compound, symmetry, method, lowest zone-centre optic mode frequency (negative when imaginary) [cm-1]
La₂PtGa, P2₁/m, DFT-PBEsol, 44.30
Mn₄AlC₂As, P6̄m2, DFT-PBEsol, 92.69
Li2BaCaP2, P-3m1, DFT-PBEsol, 81.40
Hf2TaSe4Te2, C2/m, rVV10, 52.13
Ta₃As, I4̄, DFT-PBEsol, 62.88
ordered TiIn₀.₈Al₀.₂, P4/mmm, DFT-PBEsol, 54.18
CaLaAuZn, F4̄3m, DFT-PBEsol, 62.27
LiInF3, P-1, DFT-PBEsol, 59.38
Cu₂AlBSe₄, I4̄, PET-MAD-S 1.6 (machine-learned potential), 68.49
ZrTa₂WC₄, R3m, MACE-MPA-0 (machine-learned potential), 57.63
Mg₂Ir₃Zn₆, C2/m, PET-OMAD-S (machine-learned potential), 53.39
Ti6IrCo, I4/mmm, DFT-PBEsol, 136.5
MoCo₂Pt, I4̄m2, DFT-PBEsol, 156.4
Zr3Mn2Au, P4/mmm, DFT (r2SCAN), 63.74
V₃PtN, C2/m, PET-OMat-S (machine-learned potential), 96.87
Pd₃Se, I4̄, PET-OMAD-S (machine-learned potential), 39.16